DFT results

Compound & System & Method & Remark & std. dev. of formation energy over sites, q = +1 [eV] \\
\hline
Cl on O's site in amorphous In-Ga-Zn oxide (In:Ga:Zn = 1:1:4) & Fermi level at the conduction band minimum, against ½Cl2 and ½O2 & HSE & a learned potential made the glass; not checked against measurements & 0.75 \\